Computed values

Ca2Mg3Au2Ga(010) surface (space group Cm, no. 8), 8.7 Å film by HSE06 (remark: doubtful: it includes the strain energy of another functional's geometry) → surface energy 0.89 J/m2
NbNiCuAl(110) surface (space group F-43m, no. 216), 8.5 Å film by PBEsol → surface energy 2.04 J/m2
LaY4Al2 (space group R-3m), (10-11) surface, 13.5 Å film by r²SCAN+SOC → surface energy 1.02 J/m2
VInF3(010) surface (space group C2/m, no. 12), 8.0 Å film by r2SCAN → surface energy 0.44 J/m2
ScZrPSe(11-20) surface (space group R3m, no. 160), 9.2 Å film by PET-OMat-S (machine-learned potential) → surface energy 1.24 J/m2
BaPdS2(110) surface (space group Cmcm, no. 63), 17.0 Å film by PBEsol → surface energy 0.38 J/m2
ordered W0.5Mo0.5(111) surface (space group Fd-3m, no. 227), 7.3 Å film by EAM (force field) → surface energy 3.31 J/m2
Fe4CoPt3 (space group I4/mmm), (100) surface, 5.6 Å film by PET-OMat-S (machine-learned potential) → surface energy 2.22 J/m2
Hf2NbC3(10-10) surface (space group P-3m1, no. 164), 8.4 Å film by vdW-DF3-opt2 (remark: doubtful: it includes the strain energy of another functional's geometry) → surface energy 3.83 J/m2
PtGaAl4(110) surface (space group I41/amd, no. 141), 10.5 Å film by LDA (remark: doubtful: it includes the strain energy of another functional's geometry) → surface energy 1.38 J/m2
Rh2CoAl3(101) surface (space group P4/mmm, no. 123), 11.1 Å film by HSE06 (remark: doubtful: it includes the strain energy of another functional's geometry) → surface energy 2.69 J/m2
HfO2 (hafnium(IV) oxide) (space group P42/nmc, no. 137), (101) surface, 11.7 Å film by PBEsol → surface energy 1.24 J/m2